Simulation summary

DD-RSH-CAM predicts that a holmium-for-lithium substitution in HILi2O (Pnma) (remark: 4f levels left out) has a trap depth E_c − E_t (0/-1) of 0.85 eV.